wurtzite lithium fluoride (P63mc, #186) by r2SCAN → electronic contribution to the dielectric constant 1.84 [experimental value: LiF (Fm-3m): electronic permittivity 1.9 (from n squared)]
orthorhombic rubidium zirconate (Cmc21, #36) by HSE06 → calculated smallest valence-to-conduction band separation at the same k-point 4.62 eV
ZnBeS2 (I-42d), temperature: 300, bands: hse06, carriers: holes, doping: 19 by phonons at Γ and the response to a field (r2SCAN) → static dielectric constant εs (AMSET input) 8.0, effective polar-optical-phonon (POP) energy 49 meV
orthorhombic PtGeS (Pmn21, #31), temperature: 300 by Boltzmann equation in PET-OMAD (on a structure that the potential relaxed and DFT didn't) → mean LTC at 300 K (phonon Boltzmann equation, machine-learned force field) 31.90 W m-1 K-1, κL along the highest-κL direction (BTE, MLIP, 300 K) 37.60 W m-1 K-1, LTC in the most thermally resistive direction at 300 K from the phonon Boltzmann equation with MLIP force constants 24.3 W m-1 K-1, max-to-min anisotropy ratio of the phonon thermal conductivity at 300 K from BTE calculations with a machine-learned force field 1.55, average lattice thermal conductivity without isotope scattering at 300 K from the Boltzmann transport equation with a machine-learned interatomic potential 33.20 W m-1 K-1, mean relative phonon linewidth at 300 K (BTE, machine-learning potential) 0.3 %
Zn2Si2O3(PO4)2 (P1) by r2SCAN → heat of formation -2.45 eV/atom
orthorhombic barium rhodium boride Ba2Rh5B4 (Fmmm, #69) by time-dependent LDA → main EELS peak energy (TDDFT) 26.7 eV
LuBiS2I2 (Pmmn) by HSE06 → calculated energy band gap 2.24 eV
hexagonal thallium bismuth sulfide (P63/mmc, #194) by r2SCAN → net magnetization 0.00 μ_B/atom
Sb2As2Se5I2 (P2) by r2SCAN+rVV10 → net magnetization 0.00 μ_B/atom
BaLaFeO4 (I4mm) by HSE06 → calculated energy band gap 3.52 eV
rhombohedral Ca-Pd-Be compound Ca2Pd3Be (R-3m, #166) by r2SCAN → V/N 17.5 A^3/atom
rhombohedral cadmium zirconate (R3c, #161) by r2SCAN+rVV10 → maximum eigenvalue of the hole effective-mass tensor 4.53 m0, vertical energy spacing from the valence band edge to the next band below 0.00 eV, minimum energy separation to the next conduction band for states near the CBM 1.50 eV, closest approach in energy of the top valence band to the next lower band around the VBM 0.00 eV